## monoclinic In3Ga3Se5Te [Cm], isolated sheet, 2 layers
PBE0@PBE results
computed smallest direct gap: 2.480 eV

## orthorhombic TaTi3Si4 [Pmmm], Si-site Sb (site 1 of 2), 1 in 16
PBEsol results
lattice constant a: 3.562 Å
lattice constant b: 4.428 Å
lattice constant c: 7.557 Å
mean distance from the doped site to its 12 nearest neighbours: 2.887 Å
change in volume per atom: 2.923 %

## indium arsenide (110), 6.6 Å film
HSE06+D3(BJ) results
ionization potential: 5.30 eV
expt.: ionisation energy = 5.37 eV (single crystal, (110) face, 1x1 surface)

## trigonal ordered Cd0.5Zn0.5O [P3m1], Cd-site Sn (site 2 of 3), 16.7% Sn
PBEsol results
lattice constant a: 3.366 Å
lattice constant c: 17.10 Å
mean distance from the doped site to its 4 nearest neighbours: 2.295 Å
change in volume per atom: 1.082 %